Calculated properties

Mn2Ir3Cu3 (space group P-4m2) (at 15 GPa) was studied in PBEsol, where its lattice constant a equals 3.633 Å, its lattice constant c equals 7.273 Å, its density equals 15.18 g/cm³ and its mean distance to the nearest neighbour equals 2.537 Å.